{"formula": "clean NiAl(110) surface", "case": "C atom (in C4F4; bonded to F and 2 C) of reacted hexafluorobutadiene (split into 2 × F (on Al) and C4F4 (on Al and Ni)), adsorbate coverage of 1.08 per nm²", "xc": "r2SCAN+rVV10", "remark": "other products may be lower", "bond length C-F [Å]": 1.34, "shortest bond length C-C [Å]": 1.38, "longest bond length C-C [Å]": 1.46, "height above the adsorbate-free surface's top heavy atom [Å]": 2.2}
{"formula": "freestanding (011)-oriented monoclinic HfO2 (P21/c) thin film with a thickness of 10 cation layers", "case": "clean surface", "xc": "r2SCAN+rVV10", "remark": "not checked against measurements", "surface stress along the cell's 5.09 Å edge (positive if tensile) [N/m]": -1.68, "surface stress perpendicular to the cell's 5.09 Å edge (positive if tensile) [N/m]": 2.07, "magnitude of the shear surface stress along the cell's 5.09 Å edge [N/m]": 0.29}
{"formula": "aqueous equilibrium [MoOF2(OH)2]⁻ + HF ⇌ [MoOF3(OH)(H2O)]⁻", "xc": "r2SCAN-D4/SMD//B3LYP-D4 with 12 explicit outer waters", "remark": "not checked against measurements, and ωB97M-V/SMD's mean absolute error on binding constants is 1.8 log units", "log10 of the equilibrium constant at 25 °C": 3.1}
{"formula": "Cl-exchanged Si(111):H (one H per top Si atom) with 7.8 H per nm² converted to Cl", "case": "removal of one surface atom as SiCl2(g), lateral cell area of 1.15 nm²", "xc": "rev-vdW-DF2//r2SCAN+rVV10", "remark": "not checked against measurements; an upper bound", "removal energy (at the easiest site found, with any ligands taken from the surface) [eV]": 5.12}
{"formula": "amorphous InGaZnO4 cooled from the melt at 3 K/ps", "case": "Zn atom (bonded to 5 O; 3.16 Å from the defect) at an O vacancy holding one H (charge +1; as H on metal; the missing O was bonded to 1 In, 1 Ga and 1 Zn; nearest metals In at 1.7 Å, Ga at 2.1 Å, Zn at 2.2 Å, Zn at 2.8 Å and Ga at 3.0 Å)", "xc": "r2SCAN", "remark": "not checked against measurements; a learned potential made the glass; without the cell's charged background, about 0.2 eV higher per unit of positive charge; with the core hole its sign may differ", "initial-state Zn 1s binding-energy shift (relative to its element's mean in the defect-free film) [eV]": 0.05, "initial-state Zn 1s binding-energy shift (relative to the same atom without the defect) [eV]": 0.15}
{"formula": "SiO2 (amorphous, 4.1 surface OH per nm²)", "case": "C atom (in a molecule with no bond to the surface; bonded to 2 H and 2 C) of intact adsorbed EtCOOH, adsorbate coverage of 0.69 per nm²", "xc": "r2SCAN on r2SCAN+rVV10 geometries", "remark": "one small patch, and a learned potential made the glass; the surface is metastable, as it has a lower form", "Bader charge of C (ground state) [e]": 0.05, "Bader charge of C (with the core hole, counting its charge) [e]": -1.05, "adsorbate's gain of Bader electrons with the core hole (which overstates the charge transfer)": 0.07}
{"formula": "substitutional F at the O site in a-InGaZnO with In:Ga:Zn = 5:1:6", "xc": "HSE06", "remark": "a learned potential made the glass; not checked against measurements; the sites that gave a value needn't be typical", "standard deviation over sites of the reaction energy of filling the O vacancy (from ½F2, charge +2 when empty and +1 when filled, Fermi level at the conduction band minimum) [eV]": 0.41}
{"formula": "adsorbed CHCCHO on Co(0001)", "xc": "r2SCAN+rVV10//rev-vdW-DF2", "remark": "the same calculation in rev-vdW-DF2 missed its lab check on binding energies", "harmonic free energy of adsorption at 10 Pa (200 °C) [eV]": -2.30, "harmonic free energy of adsorption at 10 Pa (300 °C) [eV]": -2.00, "harmonic free energy of adsorption at 10 Pa (400 °C) [eV]": -1.70}
{"formula": "the reaction Al(N(CH3)2)2(Cp)* → Al(N(CH3)2)(Cp)* + N(CH3)2* on Al/Rh-terminated RhAl(110)", "xc": "harmonic transition-state theory on optB88-vdW//rev-vdW-DF2", "remark": "the same calculation in rev-vdW-DF2 missed its lab check on barriers", "log10 of the forward rate constant in s⁻¹ (200 °C)": 9.2, "log10 of the forward rate constant in s⁻¹ (300 °C)": 10.2, "log10 of the forward rate constant in s⁻¹ (400 °C)": 10.9, "log10 of the backward rate constant in s⁻¹ (300 °C, per site at unit coverages)": 6.1, "log10 of the reaction probability per collision from the gas (300 °C)": 0.0}
{"formula": "gaseous Au(CO)⁻", "case": "singlet, anion of: carbonylgold", "xc": "ωB97X-D3(BJ)", "Hirshfeld charge on the Au atom [e]": -0.79, "Hirshfeld charge on the carbonyl ligand [e]": -0.21}
{"formula": "Ru", "sg": "P63/mmc", "case": "free-standing 0.68 nm thick (11-20) film, 5 atomic layers, 300 K, current along [0001]", "xc": "PBEsol + non-self-consistent spin-orbit coupling on rescaled r2SCAN geometries", "remark": "not checked against measurements; functionals differ widely on its moments", "ballistic conductance per width (Fermi level shifted by -0.2 eV) [G₀/nm]": 10.2, "ballistic conductance per width (Fermi level shifted by -0.1 eV) [G₀/nm]": 11.0, "ballistic conductance per width (Fermi level shifted by +0.1 eV) [G₀/nm]": 11.0, "ballistic conductance per width (Fermi level shifted by +0.2 eV) [G₀/nm]": 10.5}
{"formula": "calcium-doped HfO2 in the polar Pca2_1 phase, Ca on 3.12% of cation sites with compensating V_O on 1.56% of O sites", "case": "single-domain (111) epitaxial film at -2% in-plane biaxial strain, single Hf31CaO63 SQS, 1 ∥ long axis, 3 ∥ polarization defined relative to the fluorite phase", "xc": "PBEsol", "remark": "not checked against measurements", "elastic constant C44 [GPa]": 89, "elastic constant C55 [GPa]": 90, "elastic constant C66 [GPa]": 128}
{"formula": "gallium-doped Hf0.5Zr0.5O2 in the polar Pca2_1 phase, Ga on 6.25% of cation sites with compensating V_O on 1.56% of O sites", "case": "(111) film, -1% biaxial strain, Hf15Zr15Ga2O63 SQS cell, homogeneous polarization switching via Pbcm with O crossing the cation planes", "xc": "r2SCAN", "remark": "the same calculation in r2SCAN+rVV10 missed its lab check; real films switch at far lower fields", "intrinsic coercive field from the path's steepest slope (forward) [MV/cm]": 16.8, "intrinsic coercive field from the path's steepest slope (backward) [MV/cm]": 15.1}
{"formula": "the reaction C2H5* → CH3CH* + H* on Al-terminated θ-CuAl2(001)", "xc": "rev-vdW-DF2", "remark": "this method missed its lab check", "activation barrier from the adsorbed reactant [eV]": 1.47}
{"formula": "TiO2 (rutile)", "case": "(100) film strained 50% of the way to the lattice of MoO2, space group Pnnm", "xc": "r2SCAN+rVV10", "remark": "not checked against measurements", "mean bond length of Ti [Å]": 1.946, "shortest bond of Ti [Å]": 1.926, "effective coordination number of Ti": 5.9, "largest displacement of Ti from its ideal site [Å]": 0.00, "largest displacement of O from its ideal site [Å]": 0.05}
{"formula": "intermediate of the gas-phase reaction Al(CH3CH(CH3)O)(CH3)2 + Si(NH2)(OSiH3)3 → Al(CH3)2(NH2) + Si(OSiH3)3(OCH(CH3)2)", "case": "singlet, with both the old and the new bonds; second reactant: a molecular model of an amino group on oxide; surface modeled: silicon oxynitride", "xc": "r2SCAN-D4//ωB97X-D3(BJ)", "remark": "not checked against measurements", "enthalpy at 298 K relative to the separated reactants [kJ/mol]": -109.6}
{"formula": "LaAuCd", "sg": "P-62m", "case": "r2SCAN structure", "xc": "r2SCAN + Boltzmann transport with a constant mean free path", "remark": "this method missed its lab check; the bands' parts of the mean Hall coefficient nearly cancel, so unequal scattering could change even its sign", "apparent carrier density from the size of the mean Hall coefficient at 295 K [×10²² cm⁻³]": 9.11, "Hall mobility at 295 K per nm of mean free path [cm²/(V s)]": 0.441}
{"formula": "indium gallium oxide (amorphous, 1 In per 1 Ga)", "case": "O atom (bonded to 1 In and 2 Ga at 1.87 to 2.06 Å), quenched structure 3, no defects", "xc": "LAK on r2SCAN geometries", "remark": "such values missed their lab check; a learned potential made the glass", "quadrupole coupling C_Q of ¹⁷O [MHz]": 3.66}
{"formula": "the reaction MoBr2* + H* → MoBr* + HBr* on Mo(321)", "xc": "harmonic transition-state theory on r2SCAN+rVV10//rev-vdW-DF2", "remark": "the same calculation in rev-vdW-DF2 missed its lab check on barriers; the path may rise further; only an estimate, as no saddle converged", "log10 of the forward rate constant in s⁻¹ (200 °C, per site at unit coverages)": -18.0, "log10 of the forward rate constant in s⁻¹ (300 °C, per site at unit coverages)": -12.1, "log10 of the forward rate constant in s⁻¹ (400 °C, per site at unit coverages)": -7.9, "log10 of the backward rate constant in s⁻¹ (300 °C, per site at unit coverages)": 10.4}
{"formula": "amorphous oxide with a metal composition of In:Ga:Zn = 3:1:1", "case": "O atom (bonded to 2 In and 1 Ga; 2.94 Å from the defect) at interstitial H (charge -1; as a hydroxyl; nearest metals In at 2.4 Å, In at 2.5 Å, In at 2.9 Å, Ga at 2.9 Å and Ga at 3.3 Å)", "xc": "r2SCAN", "remark": "such values missed their lab check; a learned potential made the glass; metals trap two of the electrons, and in HSE06 such forms are almost never as stable as charge +1", "quadrupole coupling C_Q of ¹⁷O [MHz]": 5.26, "field-gradient asymmetry η": 0.40}
{"formula": "4H-carborundum", "sg": "P63mc, #186", "case": "hydrogen at an interstitial site next to carbon-site chlorine (H_{i}–Cl_{C}), 4H, q = -1, point group C1 (approximately Cs)", "xc": "RPBE at r2SCAN's lattice", "bond length H-Si (the shortest at the defect) [Å]": 1.510}
{"formula": "beta-trisilicon tetranitride", "sg": "P63/m, #176", "case": "silicon-site phosphorus (P_{Si}), defect charge +1, conc. 1E20 cm-3, w/o free-carrier scattering, directional avg.", "xc": "PBEsol (partly with r2SCAN force constants) + T-matrix and Boltzmann transport", "remark": "the same calculation in r2SCAN missed its lab check on dopants that give free carriers; this method makes the pure crystal's conductivity far too high", "lattice thermal conductivity at 300 K (with only the defect's mass change) [W/(m K)]": 162}
{"formula": "Cu(C2H4N4)(OH)(H2O)3⁺ (aq)", "case": "square pyramidal, doublet, ligand bound by 1 ring N, protonated at ring N; ligand, in any protonation state: 3-amino-1,2,4-triazole", "xc": "B3LYP-D4/C-PCM with no outer waters", "bond length from Cu to the ligand's ring N [Å]": 1.994, "bond length from Cu to hydroxide [Å]": 1.912, "shortest bond length from Cu to water [Å]": 2.061, "longest bond length from Cu to water [Å]": 2.356}
{"formula": "amorphous Ga2O3 (a-Ga2O3)", "case": "Ga atom (neighbours O at 1.83, 1.85, 1.86 and 1.87 Å; nearest metal Ga at 3.09 Å; 4.55 Å from the defect) at an O vacancy (charge +1; the missing O was bonded to 3 Ga; nearest metals Ga at 1.6 Å, Ga at 1.9 Å, Ga at 2.3 Å, Ga at 3.0 Å and Ga at 3.7 Å)", "xc": "HSE06 on r2SCAN geometries", "remark": "a learned potential made the glass; this form is never the stable one in HSE06", "net s spin on the atom (in its PAW sphere) [electrons]": 0.002, "net p spin on the atom (in its PAW sphere) [electrons]": 0.003, "net d spin on the atom (in its PAW sphere) [electrons]": 0.001}